Simulation summary

bcc Mo Σ19 (116)[11̄0] symmetric tilt grain boundary containing Mn, solute on the Mo site 2.3 Å away from the interface plane, boundary area of 0.61 nm² per solute atom by r²SCAN (remark: this method missed its lab check) → energy of the segregated solute minus that of the solute on a substitutional site in bulk Mo -0.12 eV